Relaxed structures from a DFT study of Al on C's site next to a vacancy of C in C (Fd-3m)

They can include metastable forms, forms that only their symmetry keeps from distorting, and reference structures, such as a clean host or a free molecule. Many lattices were held, and may come from another functional. Learned potentials proposed many of the starting structures, and made any amorphous part.

A supercell with the defect (1 Al and 214 C atoms, net moment 1 μB), relaxed in HSE06:
215
Lattice="0 0 10.6793 0 -10.6793 0 10.6793 0 0" pbc="T T T"
C 4.004 -10.232 0.444
C 2.242 -8.436 0.449
C 0.445 -6.67 0.446
C 4.006 -6.668 0.447
C 2.221 -4.887 0.442
C 5.778 -4.896 0.448
C 9.342 -4.893 0.444
C 0.431 -3.099 0.43
C 3.998 -3.111 0.442
C 7.546 -3.132 0.45
C 2.21 -1.321 0.43
C 5.78 -1.335 0.447
C 7.537 -10.223 0.486
C 0.492 -10.133 0.505
C 5.781 -8.453 0.453
C 9.332 -8.427 0.486
C 7.563 -6.671 0.453
C 9.243 -1.382 0.505
C 3.117 -9.339 1.335
C 1.337 -7.556 1.338
C 4.892 -7.56 1.338
C 3.112 -5.778 1.334
C 6.67 -5.782 1.338
C 10.233 -5.779 1.337
C 1.327 -3.992 1.326
C 4.888 -4.002 1.334
C 8.449 -4.007 1.336
C 3.103 -2.217 1.326
C 6.666 -2.227 1.338
C 10.215 -2.206 1.319
C 1.316 -0.426 1.319
C 4.889 -0.443 1.337
C 6.651 -9.342 1.362
C 10.232 -9.314 1.359
C 8.451 -7.541 1.362
C 8.424 -0.443 1.36
C 2.227 -10.226 2.228
C 5.77 -10.232 2.24
C 9.339 -10.229 2.236
C 4.005 -8.45 2.229
C 0.449 -8.433 2.247
C 7.558 -8.449 2.238
C 2.226 -6.667 2.226
C 5.783 -6.673 2.229
C 9.342 -6.66 2.24
C 0.443 -4.887 2.22
C 4.001 -4.891 2.224
C 7.56 -4.895 2.229
C 2.218 -3.108 2.217
C 5.777 -3.116 2.226
C 9.336 -3.117 2.228
C 0.432 -1.322 2.213
C 3.997 -1.333 2.221
C 7.543 -1.34 2.248
C 1.337 -9.338 3.118
C 4.889 -9.342 3.123
C 8.451 -9.341 3.123
C 3.115 -7.56 3.115
C 6.672 -7.562 3.124
C 10.234 -7.552 3.126
C 1.334 -5.778 3.112
C 4.893 -5.783 3.115
C 8.452 -5.779 3.123
C 3.111 -4.001 3.11
C 6.671 -4.005 3.115
C 10.232 -4.002 3.112
C 1.328 -2.218 3.103
C 4.888 -2.224 3.112
C 8.448 -2.227 3.119
C 3.113 -0.442 3.112
C 6.662 -0.445 3.127
C 10.23 -0.441 3.113
C 0.446 -10.232 4.004
C 4.005 -10.233 4.006
C 7.562 -10.235 4.011
C 2.23 -8.45 4.007
C 5.785 -8.454 4.012
C 9.345 -8.452 4.011
C 0.447 -6.667 4.008
C 4.006 -6.673 4.007
C 7.564 -6.675 4.012
C 2.225 -4.892 4.001
C 5.783 -4.896 4.007
C 9.343 -4.895 4.006
C 0.444 -3.112 3.997
C 4.002 -3.115 4.001
C 7.56 -3.12 4.007
C 2.223 -1.333 3.997
C 5.777 -1.338 4.008
C 9.342 -1.336 4.004
C 3.123 -9.342 4.891
C 6.677 -9.346 4.901
C 10.237 -9.344 4.893
C 1.34 -7.56 4.892
C 4.898 -7.565 4.898
C 8.456 -7.567 4.901
C 3.116 -5.783 4.893
C 6.675 -5.788 4.899
C 10.236 -5.784 4.894
C 1.335 -4.004 4.888
C 4.893 -4.006 4.893
C 8.453 -4.013 4.891
C 3.114 -2.225 4.888
C 6.67 -2.229 4.892
C 10.235 -2.228 4.887
C 1.339 -0.445 4.887
C 4.894 -0.447 4.894
C 8.454 -0.448 4.893
C 2.239 -10.235 5.771
C 5.787 -10.237 5.786
C 9.349 -10.239 5.784
C 0.453 -8.454 5.779
C 4.012 -8.455 5.787
C 7.572 -8.461 5.795
C 2.229 -6.674 5.784
C 5.789 -6.679 5.79
C 9.348 -6.677 5.786
C 0.448 -4.899 5.778
C 4.007 -4.897 5.784
C 7.565 -4.902 5.787
C 2.227 -3.117 5.777
C 5.785 -3.119 5.785
C 9.345 -3.128 5.771
C 0.449 -1.339 5.775
C 4.009 -1.337 5.778
C 7.564 -1.342 5.779
C 1.359 -9.341 6.648
C 8.452 -2.249 6.649
C 8.467 -9.357 6.682
C 4.903 -9.347 6.679
C 3.123 -7.563 6.673
C 6.682 -7.572 6.682
C 10.243 -7.563 6.669
C 1.339 -5.784 6.67
C 4.898 -5.788 6.675
C 8.457 -5.793 6.679
C 3.116 -4.006 6.671
C 6.674 -4.013 6.673
C 10.236 -4.017 6.663
C 1.34 -2.229 6.664
C 4.894 -2.229 6.67
C 6.673 -0.453 6.669
C 10.241 -0.451 6.66
C 3.127 -0.446 6.662
C 0.477 -10.233 7.534
C 0.449 -3.135 7.543
C 9.343 -1.366 7.534
C 2.245 -1.339 7.543
C 7.585 -10.254 7.577
C 4.011 -10.236 7.563
C 2.234 -8.453 7.56
C 5.799 -8.463 7.573
C 9.364 -8.475 7.577
C 0.45 -6.673 7.563
C 4.012 -6.677 7.566
C 7.573 -6.689 7.574
C 2.229 -4.897 7.561
C 5.788 -4.902 7.566
C 9.346 -4.901 7.563
C 4.007 -3.119 7.561
C 7.563 -3.124 7.56
C 5.784 -1.34 7.563
C 10.336 -9.305 8.384
C 1.352 -7.549 8.449
C 1.336 -4.008 8.448
C 3.119 -2.226 8.448
C 6.659 -2.242 8.449
C 10.238 -2.245 8.423
C 8.416 -0.546 8.385
C 1.356 -0.448 8.423
C 6.694 -9.358 8.47
C 3.121 -9.343 8.452
C 4.903 -7.569 8.457
C 8.469 -7.584 8.47
C 3.121 -5.783 8.452
C 6.679 -5.793 8.458
C 10.236 -5.787 8.455
C 4.893 -4.011 8.452
C 8.454 -4.011 8.452
C 4.897 -0.447 8.455
C 0.488 -1.377 9.247
C 2.229 -10.232 9.338
C 5.79 -10.238 9.349
C 4.01 -8.454 9.345
C 0.465 -8.442 9.343
C 2.234 -6.666 9.344
C 5.788 -6.678 9.35
C 9.348 -6.68 9.349
C 0.445 -4.894 9.342
C 4.005 -4.895 9.344
C 7.564 -4.9 9.345
C 2.226 -3.116 9.336
C 5.777 -3.124 9.345
C 9.343 -3.119 9.339
C 7.552 -1.355 9.343
C 4.005 -1.335 9.342
C 7.584 -8.475 9.373
Al 9.756 -10.646 9.776
C 1.35 -9.322 10.232
C 4.896 -9.344 10.237
C 3.124 -7.555 10.233
C 6.675 -7.565 10.242
C 10.233 -7.563 10.241
C 1.335 -5.78 10.233
C 4.894 -5.784 10.235
C 8.454 -5.786 10.237
C 3.112 -4.002 10.23
C 6.665 -4.014 10.234
C 10.23 -4.001 10.23
C 1.316 -2.206 10.212
C 4.89 -2.225 10.233
C 8.432 -2.239 10.233
C 3.112 -0.441 10.23
C 6.673 -0.444 10.242
C 8.417 -9.307 10.343
